DFT results

Formula; Symmetry; System; Theory; Hole eff. mass (directional harmonic avg.) [m_e]
SiGe; P3m1; under an applied pressure of 2 GPa; GLLB-SC; 0.175